Formula  Space group  System  Theory  Remark  Net spin moment of the cell [μB]  Largest spin moment on one atom [μB]
ZnTiF6  P-31c  Al substituting for Ti, 1 in 6  DFT (r2SCAN)  -  1  0.082
tetragonal MnHfAs2O8  I-4m2, No. 119  F_O (2-fold site), 1/24 substitution  DFT (r2SCAN)  not the ground state  16  4.445
Cd5ZnSe5Te  Pmm2  Ga substituting for Cd (site 5 of 5), 1 in 10  DFT (r2SCAN)  doubtful  0.111  0.028
tetragonal Ba3SiO5 (tribarium silicate)  I4/mcm, No. 140  Fe_Si, 1/4 substitution  vdW-DF-cx  -  4  2.900
rhombohedral Mg3In2O6  R3m, No. 160  Pb_In (5-fold site), 1/6 substitution  DFT-PBEsol  doubtful: this method may have relaxed the cell to another structure than the given one  0.125  0.024
orthorhombic Sn7ZnO8  Amm2, No. 38  Cu_Sn (site 2 of 5), 1/14 substitution  r2SCAN+rVV10  -  1  0.643
orthorhombic TiGeO4  Pmmm, No. 47  Cl_O (next to 1 Ge and 2 Ti), 1/24 substitution  DFT-PBEsol  doubtful: the moment doesn't fit the electron count, so bands are partly filled on this k-mesh  0.875  0.293
orthorhombic Fr2CdSe2  Ibam, No. 72  neutral H_i, cell size N_atoms = 30  DFT-PBEsol  -  1  0.616
trigonal In6Se5S  P3m1, No. 156  Cd_In (site 2 of 6), 1/18 substitution  r2SCAN+D3(BJ)  doubtful  0.248  0.025
TiMnO4  P21/c  P substituting for O (next to 1 Mn and 2 Ti), 1 in 24  DFT-PBEsol  doubtful: the cell isn't fully relaxed  0.999  3.123
trigonal InAl5P3Sb3  P3m1, No. 156  neutral V_P (site 1 of 3), cell size N_atoms = 48  DFT (r2SCAN)  doubtful  0.218  0.018
AgCrTiS4  P2  neutral S vacancy (next to 2 Ag, 1 Cr and 2 Ti), 28-atom cell  DFT (r2SCAN)  -  12  2.974
monoclinic Ca2CrTaO6  C2/m, No. 12  neutral V_Cr, cell size N_atoms = 40  WC  not the ground state  6  2.045
monoclinic Na2YScSe4  P2/m, No. 10  neutral V_Y, cell size N_atoms = 32  DFT (r2SCAN)  doubtful: the moment doesn't fit the electron count, so bands are partly filled on this k-mesh  2.66  0.388
tetragonal Sr2Mn2OSe2F2  I4/mmm, No. 139  As_Se, 1/8 substitution  r2SCAN+rVV10  doubtful  0.000  4.060
orthorhombic lithium indium disulfide  -  neutral Li_In, cell size N_atoms = 32  optB88-vdW  doubtful: the moment doesn't fit the electron count, so bands are partly filled on this k-mesh  1.849  0.275
rhombohedral InGaAl5P7  R3m, No. 160  neutral V_P (site 5 of 7), cell size N_atoms = 42  DFT-PBEsol  doubtful: the moment doesn't fit the electron count, so bands are partly filled on this k-mesh  0.870  0.073
wurtzite-derived beryllium silicon nitride  -  Pt_Be, 1/8 substitution  DFT (r2SCAN)  -  2  0.902
monoclinic AgHgPS4  Pc, No. 7  Sb_S (site 1 of 4), 1/16 substitution  TASK  -  1  0.325
monoclinic SnC2O4 (tin oxalate)  C2/c, No. 15  P_C, 1/12 substitution  N12  -  1.001  0.196
chalcopyrite magnesium silicon arsenide  -  Cl_As, dopant: Cl, 3.12%  DFT-PBEsol  doubtful: the cell's symmetry or starting geometry may have kept it from a lower structure  1.996  0.257
orthorhombic PNF2  Cmc2_1, No. 36  Sn_P, 1/8 substitution  LAK  -  1  0.580
orthorhombic NaUO3 (sodium uranate(V))  Pnma, No. 62  N_O (4-fold site), 1/24 substitution  DFT (r2SCAN)  -  6.999  1.068
orthorhombic ordered Cd0.25Zn0.75S0.25Te0.75  Pmm2, No. 25  Bi_Te (next to 2 Cd and 2 Zn), 1/12 substitution  r2SCAN+D3(BJ)-ATM  -  1  0.248